Simulation summary

At the r²SCAN level, P63mc GaN containing 1.2×10²¹ cm⁻³ of Te_N substitutional defects (2.78% of N sites) (periodic array of neutral dopants, at the undoped r2SCAN lattice, no spin-orbit coupling) (remark: not checked against measurements) shows a dopant scattering potential for electrons (rms matrix element times cell volume, between states 0.61 Å⁻¹ apart and 1.21 eV from the band edge) of 90 eV Å³. According to TASK on r2SCAN geometries, InP (F-43m) with Te on 3.7% of the P sites (7.3×10²⁰ cm⁻³) (periodic array of neutral dopants, at the undoped r2SCAN+rVV10 lattice, no spin-orbit coupling) (remark: not checked against measurements) has a dopant scattering potential for electrons (rms matrix element times cell volume, between states 0.62 Å⁻¹ apart and 0.83 eV from the band edge) of 35 eV Å³. At the LAK on r2SCAN geometries level, Si3Ge (P-4m2) with P on 2.08% of the Ge sites (2.5×10²⁰ cm⁻³) (ordered alloy, periodic array of neutral dopants, at the undoped r2SCAN lattice, no spin-orbit coupling) (remark: not checked against measurements) shows a dopant scattering potential for electrons (rms matrix element times cell volume, between states 0.38 Å⁻¹ apart and 0.18 eV from the band edge) of 56 eV Å³. According to HSE06 on r2SCAN geometries, R3m-phase InGaZnO₄ doped on the Zn site at Y/(Y + Zn) = 25 at.% (3.1×10²¹ Y atoms/cm³) (crystal with Ga and Zn in separate layers, periodic array of neutral dopants, at the undoped r2SCAN lattice, no spin-orbit coupling) (remark: not checked against measurements) has a dopant scattering potential for electrons (rms matrix element times cell volume, between states 1.12 Å⁻¹ apart and 2.69 eV from the band edge) of 33 eV Å³.